DFT results

With ωB97M-V/SMD//B3LYP-D4 with no outer waters, we obtain for [Ru(NH2OH)(OH)(H2O)4]⁺ dissolved in water (octahedral, singlet, ligand bound by 1 amine N, protonated at O on N; ligand, in any protonation state: hydroxylamine) a ligand amine N–Ru Wiberg bond order of 0.47, a Wiberg bond order of the Ru–hydroxide bond of 0.42, a lowest Wiberg index between ruthenium and an aqua ligand of 0.23 and a highest WBI among the Ru–H2O bonds of 0.28.